{"formula": "Ag_W substitutional defect in amorphous W50Si20N30", "case": "sample mean, one value per site", "xc": "PBEsol on r2SCAN geometries", "remark": "not checked against measurements; a learned potential made the glass; some hops end in hardly any well; only 2 sites gave a value; sites were chosen for an easy hop of the host's atom", "E_m into a neighbouring V_W [eV]": 0.20}
{"formula": "Pd_W substitutional defect in amorphous W36Si14N50", "case": "sample mean, one value per site", "xc": "r²SCAN", "remark": "not checked against measurements; a learned potential made the glass; only 2 sites gave a value; sites were chosen for an easy hop of the host's atom", "E_m into a neighbouring V_W [eV]": 0.98}